DFT results

[OFR2] A15 AlMo3 (space group Pm-3n, no. 223): E_form = -0.24 eV/atom